Calculations on the In_Hf-Lu_Hf associate in baddeleyite-type hafnium oxide (net spin 1 μB at charge -1 and 0 μB at charge -2, in a metastable form at charge -1) with DFT-HSE06 (remark: one charge is never the lowest (negative U); the pair isn't bound at some charges) yield a generalized coordinate change ΔQ, charge states -1/-2 of 3.37 amu^½ Å and a largest atomic displacement between the -1 and -2 charge states of 0.16 Å.